First-principles data

tetragonal Ti$_5$Ge$_2$Bi (I4/mcm) | r2SCAN meta-GGA | mean net atomic charge of Ti from Bader analysis: 1.01 e | mean net atomic charge of Ge from Bader analysis: -1.68 e | mean net atomic charge of Bi from Bader analysis: -1.69 e
trigonal indium gallium hafnium chloride (InGaHfCl$_6$) (P312) | r²SCAN+rVV10 | mean net atomic charge of In from Bader analysis: 0.86 e | mean net atomic charge of Ga from Bader analysis: 0.78 e | mean net atomic charge of Hf from Bader analysis: 2.48 e | mean net atomic charge of Cl from Bader analysis: -0.69 e
trigonal Rb$_3$Sb$_2$Br$_9$ (P$\bar{3}$m1) | r²SCAN+rVV10 | mean net atomic charge of Rb from Bader analysis: 0.89 e | mean net atomic charge of Sb from Bader analysis: 1.40 e | mean net atomic charge of Br from Bader analysis: -0.61 e
tetragonal Ca$_2$NF (calcium nitride fluoride) (I4$_1$/amd) | r2SCAN meta-GGA | mean net atomic charge of Ca from Bader analysis: 1.46 e | mean net atomic charge of N from Bader analysis: -2.03 e | mean net atomic charge of F from Bader analysis: -0.90 e
monoclinic bismuth indium telluride (BiInTe$_3$) (P2$_1$/m) | r²SCAN+rVV10 | mean net atomic charge of Bi from Bader analysis: 0.82 e | mean net atomic charge of In from Bader analysis: 0.81 e | mean net atomic charge of Te from Bader analysis: -0.54 e
Na4CaSi2Te6 (C2) | r²SCAN+rVV10 | mean net atomic charge of Na from Bader analysis: 0.85 e | mean net atomic charge of Ca from Bader analysis: 1.48 e | mean net atomic charge of Si from Bader analysis: 0.79 e | mean net atomic charge of Te from Bader analysis: -1.08 e
Y3Pd2Zn3 (P-62m) | r2SCAN meta-GGA | mean net atomic charge of Y from Bader analysis: 1.63 e | mean net atomic charge of Pd from Bader analysis: -1.53 e | mean net atomic charge of Zn from Bader analysis: -0.61 e
Ba3Pd2Au2Ge4 (Immm) | r2SCAN meta-GGA | mean net atomic charge of Ba from Bader analysis: 1.32 e | mean net atomic charge of Pd from Bader analysis: -0.56 e | mean net atomic charge of Au from Bader analysis: -0.90 e | mean net atomic charge of Ge from Bader analysis: -0.26 e